Calculated properties

Formula & Space group & Case & Method & Energy difference ΔE with respect to the R3m arrangement having 25% dissimilar-atom pairs [meV per atom] \\
\hline
GaAl$_2$B$_2$N$_5$ & No. 160 & R3m order with 0% unlike pairs & SevenNet-l3i5 (machine-learned potential) & -0.967 \\
ordered Ga$_{0.5}$Al$_{0.5}$P & No. 160 & R3m order with 12% unlike pairs & DFT-PBE & -0.557 \\
ordered CdS$_{0.5}$Se$_{0.5}$ & No. 160 & R3m order with 38% unlike pairs & SevenNet-l3i5 (machine-learned potential) & -0.155 \\
Ga2PAs & R3m & R3m order with 12% unlike pairs & PET-MAD-S 1.6 (machine-learned potential) & -0.925 \\